Calculated properties

crystal & measured & functional & remark & result \\
\hline
Bi(0001) on SiO2(0001) (quartz structure) & - & r²SCAN+rVV10 & this method failed a lab check: a work of adhesion's change between two substrates & work of interfacial separation per unit area 0.200 J/m2; W$_{adh}$ (upper limit 2 × metal surface energy) 0.196 J/m2 \\
rhombohedral FeBO$_{3}$ (0001)/cubic Na$_{2}$Te (111) interface & - & r²SCAN+rVV10 with HSE06 band edges & - & valence band offset ΔE$_{v}$ (positive if lower in Na$_{2}$Te) -2.68 eV; conduction band offset ΔE$_{c}$ (positive if lower in Na$_{2}$Te) -1.66 eV \\
cubic SrN$_{2}$O$_{6}$ (100)/tetragonal Sr$_{2}$TiO$_{4}$ (001) interface & - & r²SCAN+rVV10 with HSE06 band edges & - & valence band offset ΔE$_{v}$ (positive if lower in Sr$_{2}$TiO$_{4}$) -4.33 eV; conduction band offset ΔE$_{c}$ (positive if lower in Sr$_{2}$TiO$_{4}$) -2.08 eV \\
film of Ta (110) on NaF (110) (rock salt structure) & - & r²SCAN+rVV10 & - & equilibrium interface separation d$_{eq}$ 2.44 Å \\
cubic Ge (100)/cubic MgO (100) interface & the interface of Ge with MgO: valence band offset 3.68 eV (Ge's edge is the higher, MgO film on n-type Ge(001), XPS core-level), conduction band offset 3.48 eV (MgO's edge is the higher, from measured valence offset and band gaps 7.83 and 0.67 eV, XPS core-level) & r²SCAN+rVV10 with HSE06 band edges & - & valence band offset ΔE$_{v}$ (positive if lower in MgO) 3.68 eV; conduction band offset ΔE$_{c}$ (positive if lower in MgO) -2.34 eV \\
orthorhombic KCuO$_{2}$ (010)/tetragonal BaTe$_{3}$ (100) interface & - & r²SCAN+rVV10 with HSE06 band edges & - & valence band offset ΔE$_{v}$ (positive if lower in BaTe$_{3}$) -0.00921 eV; conduction band offset ΔE$_{c}$ (positive if lower in BaTe$_{3}$) 1.55 eV \\
P4/mbm Mo3B2(201) on F-43m CdSe(110) & - & r²SCAN+rVV10 with HSE06 band edges & this method failed a lab check: a barrier's change between two metals on one substrate & n-type SBH -0.342 eV; p-type SBH 1.73 eV \\
C2/m As2Te3(001) on R-3m La2GeI2(0001) & - & r²SCAN+rVV10 & - & interface separation energy 0.220 J/m2; closest atomic contact across the interface 3.64 Å; interface dipole -0.00761 eV \\
tetragonal TiH$_{2}$ (101) on cubic BAs (110) & - & r²SCAN+rVV10 & - & closest atomic contact across the interface 1.22 Å; interface dipole -0.638 eV \\
tetragonal Cu$_{2}$CdSnS$_{4}$ (001)/cubic GaAs (110) interface, lattice match 2 & - & r²SCAN+rVV10 with HSE06 band edges & - & valence band offset ΔE$_{v}$ (positive if lower in GaAs) -0.355 eV; conduction band offset ΔE$_{c}$ (positive if lower in GaAs) -0.591 eV \\
rhombohedral RbIO$_{3}$ (11$\bar{2}$0) on cubic C (110) & - & r²SCAN+rVV10 & - & closest atomic contact across the interface 1.40 Å \\
cubic CoGa (110) on rhombohedral KNdTe$_{2}$ (0001) & - & r²SCAN+rVV10 & - & closest atomic contact across the interface 3.22 Å; interface dipole 2.57 eV \\